{"formula": "GeH₆Na₂O₆", "sg": "R3̄", "xc": "SevenNet-l3i5 (machine-learned potential)", "remark": "doubtful: it relaxed to a cell whose proportions differ from the given one's by over 8%", "shear modulus (Hill average) [GPa]": 11.40, "Young's modulus (Hill average) [GPa]": 30.22, "elastic constant C11 [GPa]": 64.02, "elastic constant C12 [GPa]": 20.04, "elastic constant C13 [GPa]": 30.40, "elastic constant C33 [GPa]": 25.76}
{"formula": "InN₄ScY₂", "sg": "Cmmm", "case": "-2% uniaxial strain along [010]", "xc": "SevenNet-l3i5 (machine-learned potential)", "remark": "without LO-TO splitting", "highest zone-center phonon [cm-1]": 590}
{"formula": "Y3CuSnS7", "sg": "P63", "case": "+3% biaxial strain in the (0001) plane", "xc": "DFT-HSE06", "theoretical smallest direct gap [eV]": 2.866}
{"formula": "AlAsGaSb", "sg": "R3m", "case": "+1.5% shear strain between [11-20] and [0001]", "xc": "DFT-HSE06", "theoretical band gap [eV]": 0.47}
{"formula": "Y2NiZn", "sg": "P4/mmm", "xc": "DFT-PBEsol", "remark": "without LO-TO splitting", "highest zone-center phonon [cm-1]": 178}
{"formula": "CrNi₅", "sg": "P4/mmm", "xc": "MS-B86bl", "theoretical band gap [eV]": 0.00}
{"formula": "AgCo₃Ru₂", "sg": "P4/mmm", "xc": "DFT (LDA)", "remark": "doubtful", "density of states within about 0.2 eV of the Fermi level [states/eV per atom]": 1.196}
{"formula": "In₂Sc₂Zr", "sg": "I4/mmm", "xc": "DFT-PBEsol", "volume [Å³/atom]": 22.6}
{"formula": "FeGa₃Mn₃Ni₃Ru₂", "sg": "Imm2", "xc": "optB88-vdW", "remark": "doubtful: it includes the strain energy of another functional's geometry", "formation energy [eV/atom]": -0.18}
{"formula": "CaCu", "sg": "Cmcm", "xc": "vdW-DF-cx", "density of states within about 0.2 eV of the Fermi level [states/eV per atom]": 0.528, "mean Fermi velocity [10⁵ m/s]": 5.543, "Drude plasma energy (mean over directions) [eV]": 4.950, "resistivity times mean free path, ρλ (mean over directions) [10⁻¹⁶ Ω m²]": 13.40}
{"formula": "FeMn3PtNi4", "sg": "Imm2", "xc": "MACE-MPA-0 (machine-learned potential)", "remark": "not the ground state", "transverse speed of sound in a polycrystal [km/s]": 2.809, "elastic Debye temperature [K]": 402.1}
{"formula": "CoFeSi₂Sr", "sg": "I4̄m2", "case": "+2.25% biaxial strain in the (001) plane, other dimensions held", "xc": "DFT-PBEsol", "density of states within about 0.2 eV of the Fermi level [states/eV per atom]": 0.591, "energy relative to the unstrained cell [meV/atom]": 14.06, "mean in-plane stress, positive in tension [GPa]": 5.987}